Computed values

Calculations on the reaction NH3(g) → NH2* + H* (dissociative adsorption) at the two atoms of one dimer (bare Si and bare Si) on otherwise Cl-passivated Si(001)-(2 × 1) surface (2.36 nm² cell) with r²SCAN+rVV10 (remark: this method missed its lab check on barriers) yield an activation energy from the adsorbed state of 1.05 eV, a barrier height measured from the separated reactants of -0.93 eV and a reverse activation barrier E_a,r of 1.72 eV.
With optB88-vdW//r²SCAN+rVV10, we obtain for the reaction C5H9O2* + H* → tBuCOOH at a full inhibitor layer of pivalic acid (bound by tBuCOOH + OH* → C5H9O2* + H2O; 0.7 per nm²) on methylated amorphous SiO2 as a model for SiOCH, with 2.8 Si–CH3 nm⁻² and 1.4 OH nm⁻² (1.45 nm² cell) (remark: r2SCAN+rVV10 missed its lab check on layers' densities and losses; a lower path may exist; one patch of a glass that a learned potential made; the products lie above the transition state; the saddle may be that of another motion; the slab may have a lower form) an activation energy of 0.87 eV.